Q: What does r2SCAN give for a neutral Zn vacancy in Pt5ZnAl2 (Cmmm) (32-atom cell)?
A: The average outward relaxation of the first-neighbor shell around the defect is -0.053 Å and the max. displacement of host atoms is 0.079 Å.

Q: What does r2SCAN give for In$_2$GaAs$_2$Sb(100) (I$\bar{4}$m2) (10.7 Å thin film)?
A: The specific surface energy is 0.51 J m-2.

Task: estimate the HSE06 result for CdZn$_2$S$_2$Se(11$\bar{2}$0) (R3m) (9.8 Å thin film).
Answer: specific surface energy 0.26 J m-2

Q: What does r2SCAN+rVV10 give for the (001) surface of MnIr2Ni6 (P-1) (5.4 Å film) (remark: not the ground state)?
A: The vacuum work function is 4.44 eV.

Q: What does r2SCAN give for CrGe$_2$(001) (Pnma) (8.2 Å thin film)?
A: The electronic DOS in a window of about ±0.2 eV centered on the Fermi energy is 0.446 states/eV per atom, the near-E$_F$ spin polarization is -1.08 % and the maximum site-projected spin moment is 3.433 μB.

Task: estimate the r2SCAN+D3(BJ) result for Zr$_2$O$_2$TeS (Imma).
Answer: harmonic average of the effective mass of holes over crystal directions 0.511 m0

Q: What does HISS give for Cu substituting for Ni in CaNi2O5 (Cmcm) (25% Cu) (remark: not the ground state)?
A: The maximum site-projected spin moment is 1.477 μB.

Task: estimate the LDA result for a neutral La self-interstitial (La$_{\mathrm{i}}$) in La$_6$SnO$_{12}$ (R$\bar{3}$) (38-atom cell, chemical potentials of the pure elements) (remark: doubtful: it includes the strain energy of another functional's geometry).
Answer: E$_{form}$ -8.42 eV